HSE06+SOC gives electrons in the conduction band of Te (No. 148) a highest power factor over relaxation time (300 K) of 41 ×10¹⁰ W/(m K² s), a highest power factor over relaxation time (600 K) of 95 ×10¹⁰ W/(m K² s) and a highest power factor over relaxation time (900 K) of 130 ×10¹⁰ W/(m K² s). r²SCAN+U gives ZnFeSi$_2$O$_6$ (No. 15) (calculated at 600 K) a median free path (heat carriers) of 9.7 nm, a median speed (heat carriers) of 3.1 km/s and a median lifetime (heat carriers) of 3.1 ps.